Simulation summary

At the one-shot HSE06 on r²SCAN+rVV10 orbitals and geometries level, a freestanding ZrO₂ membrane with (001) faces and 6 cation layers, derived from the polar oIII polymorph (Pca2_1) (polar axis [001], 1×2 slab with 2 OH⁻ added to the positively poled face and 2 H⁺ to the negatively poled face, 2 Zr replaced by Sm and 1 O removed per 53 Å² cell, Sm in the outermost cation layer of the negatively poled face) (remark: not checked against measurements) shows a solution energy (taking up bixbyite Sm2O3 and giving off monoclinic ZrO2) of -0.470 eV per Sm.